First-principles data

Calculations on AlCoCu₂O₄ (P3̄m1) with DFT (r2SCAN) yield a mean electron mass of 1.38 m_e.
Calculations on GaCuC₄N₄ (P4̄3m) with DFT (r2SCAN) yield a mean electron mass of 2.24 m_e.
Calculations on CSe₂ (Pnma) with MVS yield a mean electron mass of 1.29 m_e.
Calculations on Na₃TeF (Pm3̄m) (ε_biax = +1.5% in the (001) plane) with LMBJ yield a mean electron mass of 0.37 m_e.
With optPBE-vdW, we obtain for PbTlIBr₂ (Cmc2₁) a mean electron mass of 0.42 m_e.
Calculations on Bi₂Si₃O₉ (P6₃/m) (under uniaxial strain of +1.2% in the [11̄00] direction) with DFT (r2SCAN) yield a mean electron mass of 0.87 m_e.
Calculations on RbBaHgBi (F-43m) with optB88-vdW yield a mean electron mass of 0.17 m_e.
Calculations on C7H8S (P21) (at 2 GPa) with r2SCAN+D3(BJ) yield a mean electron mass of 1.18 m_e.
With r2SCAN+rVV10, we obtain for Sr2InBiO2Te3 (Cm) a mean electron mass of 0.43 m_e.
Calculations on AlIn₂PAs₂ (Pm) (lattice parameters set to In₂GaPAs₂ values) with DFT (PBEsol) yield a mean electron mass of 0.04 m_e.
Calculations on BiSF (P63mc) (on the lattice of BiSeF) with DFT-LDA yield a mean electron mass of 0.46 m_e.
Calculations on Al₃Ga₂BAs₆ (Cm) (ε_biax = +2.4% in the (010) plane) with DFT (PBEsol) yield a mean electron mass of 0.11 m_e.